Simulation summary

MgTi4N5 (space group Immm) was studied in r²SCAN+rVV10, at 300 K with vibrations, where its vibrationally corrected r²SCAN volume at 300 K equals 9.58 A^3/atom.